Computed values

Calculations on a defect pair of a vacancy on the Zn sublattice and Al at the Zn position (VZn–AlZn) in zinc-blende ZnSe (F-43m) (most stable configuration of each charge state) with hybrid DFT (HSE06) (remark: not checked against measurements) yield a change in defect formation energy at -1.5% volumetric strain under hydrostatic deformation, charge state -1, Fermi level at the VBM of -78 meV, a change in defect formation energy at +1.5% volumetric strain under hydrostatic deformation, charge state -1, Fermi level at the VBM of 63 meV, a formation energy shift for q = -1 at EF = EV under -2% in-plane biaxial strain on (001), energetically preferred orientation of -164 meV, a formation energy shift for q = -1 at EF = EV under +2% in-plane biaxial strain on (001), energetically preferred orientation of -51 meV, a ΔE_form (-1% strain, uniaxial stress ∥ [110], q = -1, EF at VBM, most stable orientation) of -68 meV and a ΔE_form (+1% strain, uniaxial stress ∥ [110], q = -1, EF at VBM, most stable orientation) of -14 meV.